{"compound": "trigonal NiCu₃Mg₂", "space_group": "P-3m1", "method": "r²SCAN", "heat of formation [eV/atom]": 0.19}
{"compound": "rhombohedral BiSnSbTe₄", "space_group": "R3m", "method": "r2SCAN+rVV10", "heat of formation [eV/atom]": -0.22}
{"compound": "orthorhombic MnInAl", "space_group": "Pmmm", "method": "PBEsol", "heat of formation [eV/atom]": 0.03}
{"compound": "RbMgCuSe2", "space_group": "Cmme", "method": "HSE06", "remark": "doubtful: it includes the strain energy of another functional's geometry", "heat of formation [eV/atom]": -1.09}
{"compound": "trigonal BaLaPt₂Zn₂", "space_group": "P-3m1", "method": "MACE-MPA-0 (machine-learned potential)", "heat of formation [eV/atom]": -0.80}
{"compound": "hexagonal Ca₃CuAl₃Sn₂", "space_group": "P-62m", "method": "r²SCAN", "heat of formation [eV/atom]": -0.46}
{"compound": "Sn4Ge3Pb3", "space_group": "R3m", "method": "rev-vdW-DF2", "heat of formation [eV/atom]": 0.15}
{"compound": "monoclinic Cs₂RbInF₄", "space_group": "P2/m", "method": "HSE06", "heat of formation [eV/atom]": -2.39}